Computed values

| crystal | case | functional | net atomic charge of vanadium from intrinsic atomic orbitals [e] | intrinsic atomic orbital charge on the 1-hydroxyethane-1,1-diphosphonate ligand [e] | mean IAO partial charge on the H₂O ligands [e] | maximum hydrogen IAO charge [e] | V atomic spin density |
|---|---|---|---|---|---|---|---|
| [V(C2H6O7P2)(H2O)4]⁺ dissolved in water | octahedral, triplet, ligand bound by 2 phosphoryl O, protonated at alcohol O and phosphoryl O ×2; ligand, in any protonation state: 1-hydroxyethane-1,1-diphosphonate | ωB97M-V/SMD//B3LYP-D4 with no outer waters | 1.51 | -1.18 | 0.17 | 0.451 | 1.97 |